First-principles data

We ran mTASK on C6H10Cl4N4Pd (P-1) (on the lattice of C6H10Cl4N4Ni) and found that its calculated minimum direct band gap is 2.667 eV.